Calculated properties

rev-vdW-DF2 predicts that ZrF adsorbate on D0₂₃-type ZrAl3(110), Al termination has a shortest bond from adsorbate Zr to surface Al of 2.81 Å and a Zr-F bond length within the adsorbate of 1.93 Å.